{"formula": "FeCoPd2", "sg": "Pmmm, orthorhombic", "xc": "DFT-r2SCAN", "average DOS within approximately ±0.2 eV of the Fermi level [states/eV per atom]": 0.692, "Fermi-surface average of vF [10⁵ m/s]": 4.012, "DOS spin polarization near EF [%]": -63.45, "largest local spin magnetic moment μ_spin [Bohr magnetons]": 3.335}